Calculated properties

Task: estimate the r²SCAN result for Ga2Y3Ca (#26).
Answer: logarithmic volume derivative of the magnetic moment 1.00 and incompressibility K 48.1 GPa

Q: What does r²SCAN give for Rh2GeSb (P21/m)?
A: The average volume per atom is 17 Å³/atom.

Task: estimate the r²SCAN result for InPd4Ge (#62).
Answer: ρλ along the worst axis 17.0 ×10⁻¹⁶ Ω m²

Q: What does r2SCAN+U give for Mn2Tb2BaO7 (#12)?
A: The formation energy is -3.0 eV/atom.

Q: What does r2SCAN+rVV10 give for CuRbSe4 (#19)?
A: The stiffness coefficient c44 is 9.8 GPa, the stiffness coefficient c55 is 11.6 GPa and the stiffness coefficient c66 is 13.3 GPa.

Q: What does r²SCAN give for Pt5MgTe (#123)?
A: The Im ε_inter at ħω = 0.5 eV is 51, the Im ε_inter at ħω = 0.75 eV is 58, the Im ε_inter at ħω = 1 eV is 53, the Im ε_inter at ħω = 1.25 eV is 77, the Im ε_inter at ħω = 1.5 eV is 66 and the Im ε_inter at ħω = 2 eV is 33.

Task: estimate the r²SCAN result for Ir6ZrSc (#123).
Answer: theoretical band gap 0.0 eV

Q: What does r²SCAN give for Pd2Se3 (#167)?
A: The N_4d(E_F) of Pd in states/(eV·Pd atom) is 0.39 and the N_4p(E_F) of Se in states/(eV·Se atom) is 0.45.

Q: What does r2SCAN+rVV10 shifted to the HSE06 gap give for LaSrCsBr6 (#163)?
A: The refractive index perpendicular to the c axis at 589 nm is 1.69 and the index of refraction along c at a wavelength of 589 nm is 1.68.

Q: What does r²SCAN give for Ga2CuY (#63)?
A: The yttrium electric field gradient (V_zz) is 3.23 ×10²¹ V/m², the Y-site field-gradient asymmetry parameter is 0.03, the copper electric field gradient (V_zz) is 0.63 ×10²¹ V/m², the Cu-site field-gradient asymmetry parameter is 0.47, the magnitude of C_Q(Cu) is 3.36 MHz and the highest NQR transition frequency for Cu is 1.74 MHz.

Task: estimate the r²SCAN result for In2Ir4SrGe4 (#121).
Answer: energy separation ΔE to the next valence band 0.42 eV

Task: estimate the r2SCAN shifted to the HSE06 gap result for MgCu2GeSe4 (#121).
Answer: refractive index perpendicular to the c axis at 589 nm 3.28 and index of refraction along c at a wavelength of 589 nm 3.49